DFT results

- a free-standing (010) film of 6 cation layers cut from polar orthorhombic (Pmn21) HfO2, indexed on a 3.4 × 5.1 × 3.8 Å cell, with 2 H2O taken up on each face per 26 Å² cell: HSE06 on r2SCAN+rVV10 geometries (remark: not checked against measurements; sensitive to the arrangement of H) size of the vacuum-level shift from one face to the other 0.01 eV, Δ(E_vac − E_VBM) relative to the bare film (bulk VBM, mean of the two faces) -2.03 eV
- cubic InP (indium phosphide) in F-43m, cubic, Ge_In at the In core of the 30° Shockley partial dislocation, Burgers vector 1/6⟨112⟩, line along ⟨110⟩, glide plane (111), core structure: glide set, with its core atoms paired along the line, one defect per 16.7 Å of line: HSE06 on r2SCAN geometries (remark: the same calculation in r2SCAN missed its lab check in Si; includes the potential of a charged line, which depends on the cell) defect–dislocation binding energy for q = +1, positive for attraction 0.94 eV
- H2 adsorbed on Cl-precovered (8.9 nm⁻²) Si-terminated Mo3Si(110), lateral cell area: 1.35 nm²: RPBE//rev-vdW-DF2 (remark: the same calculation in rev-vdW-DF2 missed its lab check on clean surfaces) adsorption energy, with more negative values meaning stronger binding 0.01 eV
- GaN(0001) with an overlayer of Al2SiO5, added S atom (bonded to 3 Ga at 2.23 to 2.26 Å; 0.6 Å into the GaN from the interface at the N face (000-1) of GaN) at an N dangling bond (backed by three Ga) with S in place of the N (charge +1; spin moment 1 μB; 0.6 Å into the GaN from the interface at the N face (000-1) of GaN) in a stack: HSE06 ΔSCF (remark: atoms' shifts narrowly missed their lab check; one small model of the interface; the mean of any spin-split line; its carriers may lie in a trap of the stack's own) S 2p3/2 core-level energy below the GaN valence band maximum, with one-point calibration to experiment 160.45 eV
- hydroxylated α-cristobalite SiO2(101) (single silanols, 4.9 OH/nm²), band of the O-H stretch of OH bonded to Hf (one mode per cell) at the reacting site before the step O-HfCl2(OH)* + H2O → O-HfCl(OH)2* + HCl (earlier: HfCl4 binds at O-H and loses Cl as HCl, then H2O replaces the grafted group's Cl with OH, releasing HCl), A_cell = 1.6 nm²: r2SCAN+rVV10 (remark: not checked against measurements) IR intensity per cell with the field normal to the surface 23 km/mol
- polar orthorhombic (Pca21) Hf0.5Zr0.5O2 with Ba on 6.25% of the cation sites and compensating vacancies on 3.12% of the O sites, (111) film at 0% biaxial strain, one quasi-random Hf15Zr15Ba2O62 cell, uniform polarization reversal with oxygen crossing the cation planes, through Pbcm: r2SCAN+rVV10 V/N_cation at the transition state 33.70 Å³, calculated VBM–CBM gap (at the transition state) 4.06 eV
- ZrO2:Tb (Pca2₁, 18.8% cation-site substitution, 4.69% of O sites vacant for charge balance), mechanically free, single Zr26Tb6O61 SQS, monodomain, long axis as 1, polarization as 3, sign of P taken from the fluorite reference: DFT-HSE06 (remark: not checked against measurements; the polar phase is strongly distorted; a more distorted form of the stress-free polar phase is lower) piezoelectric coefficient d33 -0.1 pm/V, piezoelectric coefficient d31 1.0 pm/V, piezoelectric coefficient d32 -1.3 pm/V, piezoelectric coefficient d15 2.9 pm/V, piezoelectric coefficient d24 11.4 pm/V, substrate-clamped piezoelectric response d33,f along c -0.30 pm/V
- cubic Ni (nickel) in Fm-3m, cubic, under uniaxial tension along [100], all other stress components relaxed: DFT-r2SCAN (remark: past the first instability in PBEsol) tensile Cauchy stress σ at a strain of 15% 28.4 GPa, tensile Cauchy stress σ at a strain of 17.5% 31.8 GPa, tensile Cauchy stress σ at a strain of 20% 34.5 GPa, tensile Cauchy stress σ at a strain of 22.5% 36.5 GPa, tensile Cauchy stress σ at a strain of 25% 38.0 GPa, tensile Cauchy stress σ at a strain of 27.5% 39.0 GPa
- Ga2O3 with an amorphous structure, Ga atom (bonded to 5 O; to 6 O without the defect; 2.38 Å from the defect) at interstitial H (charge +1; as a hydroxyl; nearest metals Ga at 2.3 Å, Ga at 2.4 Å, Ga at 2.4 Å, Ga at 2.5 Å and Ga at 2.9 Å): DFT-r2SCAN (remark: such values missed their lab check; a learned potential made the glass) ⁷¹Ga quadrupolar coupling constant C_Q -11.6 MHz, quadrupolar asymmetry parameter ηQ 0.62
- 4H-silicon carbide, Co interstitial (Co_i), 4H stacking, defect charge +1, 2 unpaired spins: DFT-r2SCAN smallest eigenvalue of the on-site force-constant matrix of Co 9.9 eV/Å², on-site force constant of Co along the intermediate principal axis 19.8 eV/Å², on-site force constant of Co along the stiffest direction 19.8 eV/Å²
- cubic Nb (niobium) in Im-3m, cubic, unsupported 1.17-nm-thick nanosheet with (110) faces, made, 5 atomic planes, ordered array of 6.4 F adatoms per nm² on the upper surface, at 300 K, current flow in the [001] direction: RPBE on rescaled r2SCAN geometries (remark: not checked against measurements) Sharvin conductance per width GSh/W at a Fermi-level offset of -0.2 eV 22.8 G₀/nm, Sharvin conductance per width GSh/W at a Fermi-level offset of -0.1 eV 21.3 G₀/nm, Sharvin conductance per width GSh/W at a Fermi-level offset of +0.1 eV 20.2 G₀/nm, Sharvin conductance per width GSh/W at a Fermi-level offset of +0.2 eV 18.8 G₀/nm
- hexagonal Ru (ruthenium) in P6_3/mmc, Si-F pair (Si on Ru's site and F off-centre on a vacant Ru site), periodic simulation cell of 96 sites: DFT-r2SCAN distance between the silicon and fluorine atoms in the most energetically favorable arrangement found 2.38 Å
- amorphous In-Ga-Zn oxide (In:Ga:Zn = 1:2:1), Ga atom (with a share of the trapped electrons; neighbours O at 1.95, 2.01 and 2.14 Å; nearest metal Zn at 2.51 Å; 1.68 Å from the defect) at an O vacancy (charge 0; the missing O was bonded to 1 In, 1 Ga and 1 Zn; nearest metals Ga at 1.7 Å, Zn at 1.7 Å, In at 2.9 Å, Ga at 3.1 Å and Ga at 3.2 Å): DFT-r2SCAN (remark: such values missed their lab check; a learned potential made the glass; includes a lasting rearrangement of the glass) ⁷¹Ga quadrupolar coupling constant C_Q -33.6 MHz, quadrupolar asymmetry parameter ηQ 0.73
- Zn-Zr co-doped wurtzite GaN with 8.33% Zn and 8.33% Zr on the cation sites, (0001) film, -2% biaxial strain, one Ga40Zn4Zr4N48 SQS, lowest-barrier unconstrained switching path found, 48 f.u.: HSE06 on r2SCAN+rVV10 geometries calculated VBM–CBM gap (at the transition state) 2.92 eV
- wet-etch step in which HF in water breaks the Si-N bond of the SiCN cluster model SiF3-N(CH3)SiH3, with 3 extra explicit water molecules and 1 M etchant, via an associative route: ωB97M-V/C-PCM//B3LYP-D4 (remark: this method missed its lab check) ΔG‡ of TS4 measured from the separated reactants at 25 °C (Si–N scission and H transfer) 8.8 kJ mol⁻¹, ΔG(separated reactants → product complex) at 25 °C -74.9 kJ mol⁻¹
- orthorhombic ZrSi2 (zirconium disilicide) in Cmcm, orthorhombic, B interstitial (B_i), B replaces Si and the displaced Si goes off-lattice (lowest-energy site), 3 Si neighbours, vs. α-rhombohedral B: r2SCAN+rVV10 on rescaled r2SCAN geometries (remark: not checked against measurements) dissolution energy neglecting zero-point vibrations 2.43 eV